First-principles data

otherwise H-passivated (110) surface of Si, band of the bend of SiH bonded to three Si (the higher in wavenumber of 2 such; one mode per cell) at the reacting site after the step Si2H5* → SiH* + SiH4(g) (at two bonded surface atoms (Si-Si2H5 and Si-H)), 1.3 nm² surface cell; PBEsol (remark: not checked against measurements; the product may have lower forms); IR band intensity per simulation cell (electric field along the surface normal): 0.1 km/mol